Simulation summary

rev-vdW-DF2 run on bare anatase TiO2(101), ordered monolayer of the thiol C18H38S (R-SH → RS* + H*, R = octadecyl, H* on a surface anion), 3.45 molecules per nm², 2 per cell (remark: this kind of calculation missed its lab check; such changes were mostly too negative; protons moved, so the layer isn't quite the equation's product) finished: ΔΦ (vacuum level shift, no band bending) = -1.70 eV